DFT results

At the DFT (r2SCAN) level, orthorhombic BiCmRu2O7 [Imma] shows a Cm-site μ_spin magnitude (incl. SO coupling) of 6.08 μB and a Ru-projected spin moment magnitude from a calculation with spin-orbit coupling of 1.06 μB.